{"formula": "K2BaPbBi2", "sg": "Pmc21, orthorhombic", "xc": "DFT-HSE06", "calculated minimum direct band gap [eV]": 0.67, "calculated band gap including spin-orbit coupling [eV]": 0.00}
{"formula": "TiNbSnB", "sg": "P-6m2, hexagonal", "xc": "DFT-r2SCAN", "3d orbital population per Ti atom (occupied states)": 2.8, "occupied Ti 3d band center relative to the Fermi level [eV]": -1.99, "4d orbital population per Nb atom (occupied states)": 4.2, "occupied Nb 4d band center relative to the Fermi level [eV]": -2.69, "5s orbital population per Sn atom (occupied states)": 1.4, "occupied Sn 5s band center relative to the Fermi level [eV]": -7.66}
{"formula": "BaAg2Hg2O4", "sg": "P4/nbm, tetragonal", "xc": "DFT-r2SCAN", "Bader volume averaged over Ag sites [Å3]": 22.3, "Bader volume averaged over Ba sites [Å3]": 24.5, "Bader volume averaged over Hg sites [Å3]": 20.1, "Bader volume averaged over O sites [Å3]": 13.9}
{"formula": "Sc7Cl10", "sg": "C2/m, monoclinic", "xc": "DFT-r2SCAN", "shear modulus of elasticity [GPa]": 13.4, "Young modulus [GPa]": 32.6, "Poisson ratio": 0.22, "ρ_calc [g/cm3]": 2.67, "incompressibility K [GPa]": 16.0, "elastic anisotropy (universal index)": 2.4}